Compound	Functional	Remark	Log10 of the forward rate constant in s⁻¹ (200 °C)	Log10 of the forward rate constant in s⁻¹ (300 °C)	Log10 of the forward rate constant in s⁻¹ (400 °C)	Log10 of the backward rate constant in s⁻¹ (300 °C, per site at unit coverages)
dissociation of Ta(cyclo[CCHCHCHCH])(CO)4* into Ta(CO)4* and cyclo[CCHCHCHCH]* on the Si-terminated TaSi2(10-12) surface	harmonic transition-state theory on optB88-vdW//rev-vdW-DF2	the same calculation in rev-vdW-DF2 missed its lab check on barriers; the surface itself rearranges; the barrier may be far too high, as the path may not begin at the reactant's lowest pose	5.4	7.3	8.6	2.6